Calculations on GeSiC [Imm2] (+3% uniaxial strain along [100]) with r²SCAN yield a lowest optical phonon at the zone centre (negative if imaginary) of 137.1 cm⁻¹.